SOGGA gives hexagonal Ca3N (P6_3/mcm, #193) an electronic density of states near the Fermi level (within about 0.4 eV) of 0.555 states/eV per atom.
r2SCAN+SOC predicts that a neutral Mo vacancy in Zr2WMoC4 (P2/m) (32-atom cell, from the pure elements) (remark: doubtful: it includes the strain energy of another functional's geometry) has a defect formation enthalpy ΔH_f of 4.3 eV.